amorphous InGaZnO<sub>4</sub> cooled from the melt at 270 K/ps, O atom (bonded to 2 In and 2 Ga; 3.20 Å from the defect) at interstitial H (charge -1; as H on metal; nearest metals In at 1.8 Å, In at 2.8 Å, Zn at 3.1 Å, Ga at 3.1 Å and Zn at 3.3 Å)
functional: HSE06 on r2SCAN geometries
remark: such values missed their lab check; a learned potential made the glass; usually not the lowest form at this charge
¹⁷O QCC (C_Q): 3.45 MHz